Calculated properties

DFT-r2SCAN predicts that Ta2BaO6 (Cmcm, No. 63) has an E_f of -3.26 eV/atom.